cubic boron phosphide, bismuth replacing phosphorus (Bi_P) by hybrid DFT (HSE06) -> minimum Bi–B interatomic distance in charge state 0 2.18 angstrom, Δr(Bi) from the lattice site, q = 0 0.02 angstrom